α-cristobalite SiO2(101) with 4.9 Q3 silanols (single Si-OH) per nm², reaction O-Hf(C5H5)(NMe2)2* + O3 → O-Hf(C5H5)(NMe2)(NMeCH2-OOOH)* (oxidant's insertion; following O-H* + HfCp(NMe2)3 → O-Hf(C5H5)(NMe2)2* + HNMe2; the grafted Hf is bonded to one O of the surface), surface supercell of 1.63 nm² by RPBE//r²SCAN+rVV10 (remark: not checked against measurements; an electron probably moves on adsorption; the surface has already gained unpaired spins) -> precursor-state adsorption energy before reaction (negative = bound) -0.03 eV
the aqueous cleavage of the Sc-O bond of Sc(OH)F(H2O)-OSc(OH)2(H2O) (a cluster model of Sc2O3) by H3PO4, 3 further explicit waters, etchant at 1 mol/L, a path on which the metal first binds the new group by ωB97M-V/SMD//B3LYP-D4 (remark: this method missed its lab check; the change with temperature is unreliable; rough, as its top isn't a saddle; the metal has fewer neighbors than in many solids, so may react far more easily than its film; the metal may hold too few waters; ωB97M-V's barriers on metals are below measured ones; forms with a further bridge, which can be much lower, were left out) -> maximum Gibbs energy rise from the reactants or any minimum to a later transition state at 80 °C 34.2 kJ mol⁻¹, log10 of the Eyring rate constant per bond (s⁻¹) at 80 °C and 1 M etchant 7.8, maximum Gibbs energy rise from the reactants or any minimum to a later transition state at 160 °C 33.6 kJ mol⁻¹, log10 of the Eyring rate constant per bond (s⁻¹) at 160 °C and 1 M etchant 8.9
gaseous N2F4, name: tetrafluorohydrazine by r²SCAN-D4//ωB97X-D3(BJ) (remark: not checked against measurements) -> adiabatic electron affinity (optimised anion fragmented but still loosely held together) 2.66 eV, anion VDE (anion is a weakly bound complex of fragments) 5.10 eV
reaction ring-C6* → chain-C6* on Al/Ni-terminated NiAl(110), chain-C6: a chain of bare carbon atoms, ring-C6: a ring of bare carbon atoms by harmonic transition-state theory on RPBE//rev-vdW-DF2 -> log10 k_fwd (s⁻¹) at 200 °C 8.3, log10 k_fwd (s⁻¹) at 300 °C 9.2, log10 k_fwd (s⁻¹) at 400 °C 9.9, common logarithm of the rate constant of the back reaction in s⁻¹ at 300 °C -8.0
GaAs, Bi substitutional on Ga (BiGa), zero net charge by HSE06 (partly with r²SCAN force constants) + T-matrix (remark: not checked against measurements; from a small supercell, whose images affect the defect strongly) -> phonon-scattering resonance frequency f_res 1.2 THz
RuAl(110) (CsCl structure) roughened with 0.25 ML of native adatoms randomly placed on lattice sites, averaged over 2 configurations, surface cell area 101 Å² by LAK + Boltzmann transport (remark: the same calculation in r2SCAN missed its lab check on pure metals) -> complement of the specularity parameter, 1 - p (0 for specular scattering) 0.733, resistivity increase due to surface scattering times film thickness, per surface, for thick films, averaged over the direction of current flow 8.03 μΩ cm nm, resistivity size-effect coefficient per surface, Δρ × t, thick-film limit, transport along [001] 4.31 μΩ cm nm, resistivity size-effect coefficient per surface, Δρ × t, thick-film limit, transport along [1-10] 11.75 μΩ cm nm
amorphous In-Ga-Zn-O (In:Ga:Zn = 2:1:1), In atom (bonded to 4 O; to 6 O without the defect; 3.24 Å from the defect) at interstitial H (charge -1; as a hydroxyl; nearest metals Ga at 2.5 Å, Ga at 2.6 Å, In at 2.7 Å, In at 2.7 Å and In at 2.8 Å) by LAK on r²SCAN geometries (remark: such values missed their lab check, which had only other elements; a learned potential made the glass; metals trap two of the electrons, and in HSE06 such forms are almost never as stable as charge +1; includes a lasting rearrangement of the glass; the sign means little, as η is near 1) -> nuclear quadrupole interaction constant C_Q(¹¹⁵In) -97 MHz
free-standing α-Al2O3(01-12) slab (corundum, R-3c) with 8 cation layers, indexed with a = 4.8 Å, b = 4.8 Å, c = 13.0 Å, coverage of 1 H2O per 24 Å² on each surface by r²SCAN on r²SCAN+rVV10 geometries (remark: not checked against measurements) -> energy above the bulk α polymorph (corundum, R-3c) plus free H2O at 0 K 163.6 meV per cation